First-principles data

MgSiNi3 in Pm-3m, #221 / DFT (LDA) / lowest optical phonon frequency at Γ (imaginary shown as negative) -165.4 cm^-1